DFT results

| crystal | space group | case | theory | remark | magnetic moment per atom [μB/atom] | experiment |
|---|---|---|---|---|---|---|
| monoclinic CrClBr₂ | No. 12 | - | LDA | - | 0.75 | - |
| monoclinic Pt₄Co₂Fe₃ | No. 12 | (100) slab, thickness t = 7.9 Å | PBEsol | - | 1.56 | - |
| orthorhombic MnB | No. 63 | (100) slab, thickness t = 7.3 Å | PBEsol | - | 0.89 | - |
| ZrCrMo5P4 | Amm2 | - | AM05 | - | 0.15 | - |
| monoclinic GdS₂ | No. 14 | - | PBEsol | - | 2.33 | - |
| trigonal V₂NbS₆ | No. 162 | - | r2SCAN+D3(BJ) | - | 0.33 | - |
| tetragonal FeMnBaAs₂ | No. 119 | - | WC | - | 1.23 | - |
| rhombohedral AgNiPt₂ | No. 166 | (112̄0) slab, thickness t = 8.2 Å | r2SCAN+rVV10 | - | 0.45 | - |
| orthorhombic NiCoFe₂ | No. 47 | (110) slab, thickness t = 6.1 Å | PBEsol | - | 1.91 | - |
| NbFeGe | Pnma | (010) surface, 9.5 Å film | r2SCAN+rVV10 | - | 0.77 | - |
| tetragonal MnKCl₃ | No. 127 | (100) slab, thickness t = 10.3 Å | PBEsol | not the ground state | 1.00 | - |
| rhombohedral CrIn₂ScO₆ | No. 146 | - | PBEsol | - | 0.30 | - |
| ScTi2Co3 | P4/mmm | - | r²SCAN | - | 0.34 | - |
| tetragonal Ga₃Co₄Ta | No. 139 | (100) slab, thickness t = 4.1 Å | PBEsol+SOC | - | 0.01 | - |
| trigonal Co₄Fe | No. 164 | - | HSE06 | - | 2.05 | Fe0.2Co0.8 (alloy): saturation moment per atom = 1.95 μB |
| cubic CmAs | No. 225 | (001) slab, thickness t = 5.8 Å | r²SCAN | - | 3.50 | - |
| monoclinic V₃SrO₈ | No. 12 | (100) slab, thickness t = 8.6 Å | PBEsol | - | 0.08 | - |
| monoclinic MnLiF₄ | No. 14 | (110) slab, thickness t = 8.5 Å | r²SCAN | - | 0.67 | - |
| Mn3Si2 | R-3m | - | LDA | - | 0.78 | - |
| monoclinic Co₃CsO₆ | No. 12 | (010) slab, thickness t = 8.4 Å | HISS | - | 0.40 | - |
| MoW₉Ta₂ | - | (101̄0) thin film, slab thickness ca. 8 Å, Miller indices {211} in the underlying cubic lattice, Co substitution at the outermost W positions | PBEsol | - | 0.18 | - |
| orthorhombic Ni₅PtFe₂ | No. 55 | - | PBEsol | - | 1.18 | - |
| monoclinic Ni₃PtFe₃Mn | No. 8 | - | HSE06 | not the ground state | 2.01 | - |
| monoclinic Zn₃Ni₇ | No. 12 | (100) slab, thickness t = 12.4 Å | r²SCAN | - | 0.28 | - |